Calculated properties

formula & case & theory & remark & calculated widest gap near the Fermi level [eV] & calculated gap between filled and empty levels [eV] \\
\hline
Hf$_3$ZrTiSe$_{10}$ & Cl replacing Se (site 2 of 10) in a sheet, substitution level 1/20 & DFT-PBEsol & doubtful: it relaxed to a cell whose proportions differ from the given one's by over 8% & 0.294 & 0.000 \\